Task: estimate the rev-vdW-DF2//r2SCAN+rVV10 result for the etch step (*O)2SiF2 + HF(g) + H2O(g) → (*O)SiF3 + *OH + H2O(g) (HF breaking the Si-O back bond, with H2O as the proton's relay; once the site has reacted with 1 HF) on α-quartz SiO₂(10-10) with 7.6 vicinal silanols per 100 Å² (computational cell spanning 1.31 nm² in the surface plane) (remark: r2SCAN+rVV10 missed its lab check on barriers; a lower path may exist).
Answer: forward barrier from the adsorbed state 1.19 eV, energy of the transition state with respect to the infinitely separated reactants -0.07 eV and reverse barrier height measured from the adsorbed product state 0.19 eV

Task: estimate the r2SCAN meta-GGA result for an O atom (neighbours Ga at 1.91 Å (which has 3 O), Zn at 1.97 Å (4 O), In at 2.20 Å (6 O), Zn at 2.24 Å (5 O); 2.88 Å from the defect) at an O vacancy holding one H (charge -1; as H on metal; the missing O was bonded to 1 In, 1 Ga and 1 Zn; nearest metals Zn at 1.7 Å, In at 1.9 Å, Ga at 2.3 Å, Ga at 2.6 Å and Ga at 3.1 Å) in amorphous InGaZnO4 (remark: such values missed their lab check; a learned potential made the glass; it may ionize in a larger cell; metals trap two of the electrons, and in HSE06 such forms are almost never as stable as charge +1).
Answer: ¹⁷O QCC (C_Q) -1.50 MHz and η (EFG) 0.81

Q: What does r2SCAN+rVV10 on rev-vdW-DF2 geometries give for an ordered monolayer of the phosphonic acid C6H6F9O3P (R-PO(OH)2 → RPO3H* + H*, R = 1H,1H,2H,2H-perfluorohexyl, H* on a surface anion) on bare (001) surface of the monoclinic polymorph of WO₃ (molecular coverage 1.84 nm⁻², 1 per periodic cell) (remark: not checked against measurements; protons moved, so the layer isn't quite the equation's product)?
A: The reaction energy per molecule relative to the uncoated surface and gas-phase molecules (negative = favorable) is -2.71 eV.

Q: What does DFT-LDA give for polar orthorhombic (Pca21) HfO₂ with Y on 6.25% of the cation sites and compensating vacancies on 1.56% of the O sites ((111)-oriented film at 0% epitaxial strain, biaxial, one Hf₃₀Y₂O₆₃ special quasirandom structure, uniform switching in which polar layers become spacers and vice versa) (remark: the same calculation in r2SCAN+rVV10 missed its lab check; real films switch at far lower fields)?
A: The intrinsic coercive field from max. dE/dP along the path, forward switching is 13.7 MV/cm and the theoretical intrinsic coercivity from the steepest slope of the polarization-reversal path, backward is 10.9 MV/cm.

Q: What does HSE06-D3(BJ)//r2SCAN+rVV10 give for the etch step (*C)2(*CH)CH + HCl(g) → (*C)2(*CH)CCl + H2(g) (HCl replacing H) on (2×1)-reconstructed diamond(100), dimer atoms each terminated by one H (computational cell spanning 1.01 nm² in the surface plane) (remark: its k-points omit Γ, so the gap may be too wide)?
A: The vacuum-aligned lowest unoccupied level of the product slab, free of gaseous products is -0.92 eV.

Q: What does RPBE at r2SCAN's lattice give for a Mg substitutional on Ga (MgGa) in GaN (gallium(III) nitride) (charge state -1, C_3v symmetry)?
A: The average distance between the defect Mg atom and 4 neighboring N atoms is 2.024 Å.

Task: estimate the RPBE//rev-vdW-DF2 result for SiHF₂(ads) → SiHF(ads) + F(ads) on clean Si-terminated ZrSi₂(021), axes c < a < b.
Answer: intrinsic activation energy of the surface step, from the adsorbed reactant 1.14 eV

Q: What does LDA on r2SCAN+rVV10 geometries give for a wurtzite Zn₀.₆₇Mg₀.₃₃O(0001) film sandwiched between Ni-terminated NiAl(001) electrodes under short-circuit conditions (8-cation-layer monodomain film, minority cations ordered in zigzag chains, sharp interfaces, CsCl-structure NiAl electrodes strained to the film lattice) (remark: the same calculation in HSE06 missed its lab check; a band edge is near the Fermi level in r2SCAN+rVV10, so carriers may spill into the film)?
A: The electron barrier height for polarization directed away from the interface is -0.20 eV, the electron Schottky barrier height with polarization pointing toward the interface is 0.19 eV, the Φ_p (P pointing away from the interface) is 1.86 eV and the Φ_p (P pointing toward the interface) is 1.47 eV.

Task: estimate the HSE06 hybrid DFT result for near-interface oxygen vacancy in a-La₂O₃/a-SiO₂ (3.1 Å inside amorphous La₂O₃ from interface 1, site with 4 bonds to La, E_F set at E_V of amorphous La₂O₃, exchange with O₂ molecules) (remark: one site in one model; not checked against measurements).
Answer: defect formation energy in charge state +1 1.73 eV and defect formation energy in charge state 0 5.87 eV

Task: estimate the r2SCAN+rVV10 result for Sr-Ge co-doped wurtzite AlN with 25% Sr and 25% Ge on the cation sites (single-domain, fully relaxed Al₂₄Sr₁₂Ge₁₂N₄₈ supercell, one special quasi-random structure) (remark: not checked against measurements).
Answer: piezoelectric tensor component e33 0.73 C m⁻², piezoelectric tensor component e31 -0.35 C m⁻², piezoelectric tensor component e15 -0.25 C m⁻² and effective thin-film piezoelectric coefficient e31,f -0.60 C m⁻²

Task: estimate the B3LYP-D4/C-PCM result for the aqueous cleavage of the Si-N bond of Si(OH)3-N(SiH3)2 (a cluster model of silicon nitride) by acetic acid (3 further explicit waters, etchant at 1 mol/L, associative path) (remark: this method missed its lab check; ωB97M-V's Si-N barriers are far below those from measured etch rates).
Answer: free-energy increase ΔG at 25 °C between the two states identified by ωB97M-V as setting the barrier 68.9 kJ/mol

Task: estimate the rev-vdW-DF2 result for Al(CH₃)₃Cl/NiAl(100) (Al-terminated) (remark: a bond is so stretched that an adsorbate may be little more than its pieces; some starts fell apart, so it may be short-lived).
Answer: shortest Al–Ni bond length between adsorbate and surface 2.58 Å, d_min(Al_ads-Al_surf) 2.64 Å, shortest C–Al bond length between adsorbate and surface 2.13 Å, shortest Cl–Al bond length between adsorbate and surface 2.24 Å and max. Al-C bond length (adsorbate) 2.28 Å

Task: estimate the DD-PBE0 on r2SCAN geometries result for an extra Rh atom in amorphous MgSiO3 (Fermi level at mid-gap) (remark: not checked against measurements; a learned potential made the glass).
Answer: minimum-energy charge state q 1 e

Task: estimate the optB88-vdW//rev-vdW-DF2 result for the decomposition of surface-bound IrF₆ to surface-bound IrF₅ and F on Si-terminated IrSi(011) (b < a < c) bearing an I precoverage of 7.6 per nm² (1.57 nm² of surface per periodic cell) (remark: the same calculation in rev-vdW-DF2 missed its lab check on clean surfaces' barriers; the layer rearranges into a higher form than its reference, and a lower one may exist; the clean surface's value is doubtful).
Answer: transition-state destabilization relative to the clean surface, both energies referenced to the gas (positive = less stable) 2.19 eV

Task: estimate the HSE06 on r2SCAN geometries result for an O atom (bonded to 2 In and 2 Ga; 2.86 Å from the defect) at an O vacancy (charge 0; the missing O was bonded to 3 In and 1 Ga; nearest metals In at 1.7 Å, In at 2.0 Å, In at 2.4 Å, Ga at 2.4 Å and Ga at 3.4 Å) in amorphous In-Ga oxide (In:Ga = 1:1) (remark: such values missed their lab check; a learned potential made the glass).
Answer: ¹⁷O QCC (C_Q) -2.20 MHz

Task: estimate the HSE06 at r2SCAN's lattice result for Sr on La's site next to interstitial H in hexagonal La2O3 (P-3m1) (charge 0, C1 symmetry, local vibrational mode: the highest of 3, mainly a stretch of O-H) (remark: rough, as the stretch pulls hard on its neighbours).
Answer: harmonic vibrational frequency 3603 cm⁻¹